Crystal	Symmetry	Case	Functional	Net magnetic moment [μB per atom]
NaNiTl2F6	I4/mmm	-	GGA-PBEsol	0.10
LaNiO2	P4/mmm	-	PBEsol+U	0.23
Rh2CoPtAl4	R-3m	under biaxial strain of -1% in the (0001) plane	LDA	0.08
MnCo2Pt8	C2/m	-	rMS-RPBEl	0.87